Calculated properties

When C10H13NO5 (space group P-1, no. 2) is calculated with r2SCAN+rVV10, the hole mass m_h at 7° off the b-axis is 1.6 m0 and the hole effective mass at 12° from the a axis is 3.0 m0.
We ran r2SCAN+U on Rb2UI2Cl4 (space group I4/mmm, no. 139) and found that its basal-plane hole effective mass is 16 m0 and its hole effective mass along the c axis is 11 m0.
When NaBrO4·H2O (space group C2/c, no. 15) is calculated with r²SCAN, the b-axis hole effective mass is 3.7 m0 and the m_h at 18° to the (100) plane normal is 42 m0.
When Cr2TiO5 (space group C2/c, no. 15) is calculated with r2SCAN+U, the hole effective mass m_h* at 7° from [001] is 10 m0, the m_h at 7° to the (100) plane normal is 20 m0 and the b-axis hole effective mass is 20 m0.
We ran r²SCAN on RbK3(SO4)2 (space group P-3m1, no. 164) and found that its basal-plane hole effective mass is 9.4 m0 and its hole effective mass along the c axis is 18 m0.
We ran r2SCAN+U on NiPuF6 (space group R-3, no. 148) and found that its hole effective mass along the c axis is 42 m0.
When PbBiBS4 (space group P2_1, no. 4) is calculated with r2SCAN+rVV10, the hole effective mass along a is 0.88 m0, the b-axis hole effective mass is 2.0 m0 and the hole effective mass perpendicular to the ab plane is 6.3 m0.
We ran r2SCAN+rVV10 on C5H5AgO4 (space group C2/c) and found that its b-axis hole effective mass is 0.99 m0.
When PdC4N2H6Br2 (space group P21/c) is calculated with r2SCAN+rVV10, the b-axis hole effective mass is 10 m0 and the hole mass along an axis tilted 16° from [10−1] is 14 m0.
When CsRuAgH6 (space group Cm, no. 8) is calculated with r²SCAN, the hole effective mass along a is 1.5 m0 and the b-axis hole effective mass is 1.6 m0.
We ran r2SCAN+rVV10 on LaCuBr4 (space group C2/c, no. 15) and found that its hole effective mass at 3° from the a axis is 1.3 m0, its hole effective mass at 3° from the normal to the ab plane is 2.6 m0 and its b-axis hole effective mass is 3.2 m0.
We ran r²SCAN on Hg7P6Br4 (space group P21/c) and found that its hole effective mass perpendicular to the bc plane is 0.54 m0, its b-axis hole effective mass is 0.59 m0 and its hole effective mass along the c axis is 1.0 m0.
When FrNaPbF6 (space group P312, no. 149) is calculated with r²SCAN, the basal-plane hole effective mass is 6.9 m0 and the hole effective mass along the c axis is 3.2 m0.
We ran r2SCAN+rVV10 on C16H18ClN3O (space group P-1) and found that its hole effective mass at 2° from the a axis is 1.6 m0 and its hole mass m_h at 2° off the b-axis is 15 m0.
When Ba3CaU2O9 (space group P-3m1, no. 164) is calculated with r2SCAN+U, the hole effective mass along the c axis is 47 m0.
We ran r2SCAN+rVV10 on Sr3O(OH)4 (space group P-3m1, no. 164) and found that its basal-plane hole effective mass is 3.8 m0.